First-principles data

We ran PET-OMat-S (machine-learned potential) on a copper dopant on a zinc site in tetragonal MnZnGa2 (space group P4/mmm) (site fraction 1/8) and found that its substitution energy is -0.31 eV. When a lead dopant on a silver site (site 1 of 2) in trigonal CoAg (space group P3m1) (site fraction 1/18) is calculated with r2SCAN meta-GGA (remark: doubtful), the substitution energy is 0.29 eV. When Ga substituting for Zn in MgAgZn2 (space group I4/mmm) (1 in 16) is calculated with DFT (PBEsol), the substitution energy is 0.06 eV. We ran PET-OMAD-S (machine-learned potential) on an indium dopant on a tin site (next to 3 S and 3 Te) in monoclinic Pb3Sn2S2Te3 (space group Cm) (site fraction 1/6) and found that its substitution energy is 0.10 eV. We ran HSE06 hybrid DFT on a zinc dopant on a platinum site (site 1 of 3) in orthorhombic La2Pt4CuSi3 (space group C222) (site fraction 1/12) and found that its substitution energy is 1.33 eV. When an indium dopant on a gallium site in rhombohedral ZnGaAsS (space group R3m) (site fraction 1/13) is calculated with N12 (remark: doubtful: it includes the strain energy of another functional's geometry), the substitution energy is 0.67 eV. When a palladium dopant on a germanium site in hexagonal GeSb4Te7 (site fraction 1/4) is calculated with rev-vdW-DF2, the substitution energy is 0.47 eV. We ran r2SCAN meta-GGA on a silicon dopant on an arsenic site in monoclinic Ga4N3As (space group Pm) (site fraction 1/4) and found that its substitution energy is 0.91 eV. We ran DFT (PBEsol) on a bismuth dopant on a scandium site (next to 3 Sb, 2 Sc and 3 Te) in hexagonal Sc10Sb3Te3 (space group P-62m) (site fraction 1/20) and found that its substitution energy is 2.07 eV. When a tantalum dopant on a gallium site in tetragonal AgGaS2 (site fraction 1/10) is calculated with r2SCAN+SOC, the substitution energy is 1.52 eV. We ran r2SCAN meta-GGA on a hafnium dopant on a lanthanum site in double perovskite MgLa2GeO6 (site fraction 1/8) and found that its substitution energy is 4.24 eV. When a germanium dopant on a copper site in 2H-YCuO2 (space group P63/mmc) (site fraction 1/8) is calculated with SevenNet-l3i5 (machine-learned potential), the substitution energy is 0.13 eV. We ran r2SCAN+D3(BJ)-ATM+SOC on an antimony dopant on an arsenic site (site 3 of 6) in monoclinic InGa7P2As6 (space group Cm) (site fraction 1/12) (remark: doubtful: it includes the strain energy of another functional's geometry) and found that its substitution energy is 0.64 eV. When a carbon dopant on a nitrogen site in rhombohedral Fe3PtN (space group R-3m) (site fraction 1/7) is calculated with DFT (PBEsol), the substitution energy is 1.11 eV. When S substituting for Te (site 3 of 3) in HfZr2Se3Te3 (space group P3m1) (1 in 12) is calculated with r2SCAN+D3(BJ), the substitution energy is -1.27 eV. We ran r2SCAN meta-GGA on a gadolinium dopant on an yttrium site in tetragonal Y2TaPt9 (space group P4/mmm) (site fraction 1/4) and found that its substitution energy is 0.30 eV. When a lithium dopant on a sodium site in tetragonal NaBe4As3 (space group P4/mmm) (site fraction 1/8) is calculated with r2SCAN meta-GGA, the substitution energy is 0.44 eV. When a bismuth dopant on a selenium site (site 1 of 3) in monoclinic WMo3Se6Te2 (space group Cm) (site fraction 1/12) is calculated with SevenNet-l3i5 (machine-learned potential) (remark: doubtful: it includes the strain energy of another functional's geometry), the substitution energy is 1.74 eV. We ran DFT (PBEsol) on a mercury dopant on a silver site in monoclinic AgBiF5 (space group C2/c) (site fraction 1/4) and found that its substitution energy is -0.73 eV. When a lead dopant on a germanium site (site 1 of 2) in rhombohedral Ge3Te4 (space group R-3m) (site fraction 1/12) is calculated with HSE06 hybrid DFT (remark: doubtful: it includes the strain energy of another functional's geometry), the substitution energy is -0.14 eV. When Zn substituting for Ga in Ba4SrGaAl5 (space group P-6m2) (1 in 4) is calculated with TM (remark: doubtful: it includes the strain energy of another functional's geometry), the substitution energy is 0.74 eV. When a tungsten dopant on a bismuth site in rhombohedral Mg2YBiO6 (space group R3) (site fraction 1/4) is calculated with DFT (PBEsol), the substitution energy is -4.68 eV. When a chromium dopant on an iron site in monoclinic FeCo2NiB4 (space group Pm) (site fraction 1/4) is calculated with r2SCAN meta-GGA, the substitution energy is 0.10 eV. We ran mBEEF on a tin dopant on a phosphorus site in NiAs-type AlP (site fraction 1/18) (remark: doubtful: it includes the strain energy of another functional's geometry) and found that its substitution energy is 2.48 eV.